Computed values

Ca8AuGa2 [C2/m]; DFT-r2SCAN; reflectivity for light of wavelength 450 nm: 55 %; reflectivity for light of wavelength 550 nm: 53 %; reflectivity for light of wavelength 633 nm: 56 %; reflectivity for light of wavelength 650 nm: 57 %
AlNi2La2 [C2/c]; DFT-r2SCAN; reflectivity for light of wavelength 450 nm: 58 %; reflectivity for light of wavelength 550 nm: 56 %; reflectivity for light of wavelength 633 nm: 57 %; reflectivity for light of wavelength 650 nm: 57 %